DFT results

Task: estimate the r²SCAN+rVV10 result for wurtzite-type AlN with boron substituted on 16.7% of the cation sites ((0001) film at -3% biaxial strain, one quasi-random Al40B8N48 cell, single domain) (remark: not checked against measurements; linear only in small strains).
Answer: piezoelectric constant e31 -0.80 C/m², piezoelectric constant e15 -0.48 C/m² and piezoelectric constant e31,f of a clamped film -0.68 C/m²